In7PAs5Sb (R3m) was studied in PBEsol, where its stiffness matrix element C44 equals 22.60 GPa, its Poisson's ratio from the Hill-averaged bulk and shear moduli equals 0.298, its Vickers hardness (empirical model) equals 3.825 GPa, its polycrystalline longitudinal sound velocity equals 4.001 km s⁻¹, its aggregate shear-wave velocity VS equals 2.144 km s⁻¹ and its Debye temperature from elastic constants equals 233.0 K.
ScHfAl (P4/nmm) was studied in PBEsol, where its density of states N(E) averaged over approximately EF ± 0.2 eV equals 0.891 states/eV per atom, its modulus of rigidity (Hill average) equals 22.96 GPa, its Young's modulus (Voigt–Reuss–Hill average) equals 62.72 GPa, its stiffness matrix element C11 equals 100.4 GPa, its stiffness matrix element C12 equals 77.13 GPa and its stiffness matrix element C13 equals 46.92 GPa.
r-BN (R3m) (+1% biaxial strain in the (0001) plane) was studied in LDA, where its softest optical mode frequency at q = 0 (negative if unstable) equals 730.0 1/cm.
hexagonal close-packed Lu was studied in HSE12, where its softest optical mode frequency at q = 0 (negative if unstable) equals 61.90 1/cm.
Within PBEsol, Sc2NiZn (Amm2) (lattice parameters set to Y2NiZn values) (remark: without LO-TO splitting) is found to have a top zone-centre optical mode of 204 1/cm.
Ag3H2F (Immm) (at a pressure of 1.5 GPa) was studied in HSEsol+SOC, where its density of states N(E) averaged over approximately EF ± 0.2 eV equals 0.045 states/eV per atom.
V3Zn (P4/mmm) was studied in AM05, where its calculated band gap equals 0.00 eV.
MgAl2F8 (C2/m) was studied in rVV10, where its density equals 2.404 g cm⁻³, its average nearest-neighbor distance equals 1.721 Å, its a-axis lattice constant equals 9.628 Å, its b-axis lattice constant equals 5.518 Å, its c lattice constant equals 5.988 Å and its ∠(a, c) of the conventional cell equals 90.58 deg.
Within HSE06, Ru2Co2Ni (P2/m) (-3% (001) biaxial strain, out-of-plane dimension fixed) is found to have a density of states N(E) averaged over approximately EF ± 0.2 eV of 0.434 states/eV per atom, a spin polarisation of the electronic states near the Fermi level of -0.55 % and a largest local magnetic moment (spin contribution) of 2.211 μB.
Within PET-OMat-S (machine-learned potential), TaAu (P4/mmm) is found to have an average volume per atom of 17.6 Å³ per atom.
In2GaN3 (Pm) was studied in PBEsol, where its average volume per atom equals 14.0 Å³ per atom.
Within HSE06, SrYAuS3 (Cmcm) is found to have a calculated Eg (direct) of 2.518 eV.
Sc4HfCu (P4/mmm) (lattice parameters set to Sc4HfAg values) was studied in PBEsol, where its bulk resistivity at room temperature equals 95.4 μΩ·cm.
Mg2CdO3 (Cmcm) (lattice parameters set to Mg2ZnO3 values) was studied in AM05, where its calculated Eg (direct) equals 3.449 eV.
CaBi2SnO6 (R3) (+0.5% strain applied along the [11-20] axis) was studied in HSE12, where its calculated Eg (direct) equals 4.801 eV, its strain energy equals 0.107 meV atom⁻¹ and its uniaxial stress (tension positive) equals 0.345 GPa.
VTiSiC3 (P3m1) (at 3 GPa) was studied in LDA, where its average volume per atom equals 11.1 Å³ per atom.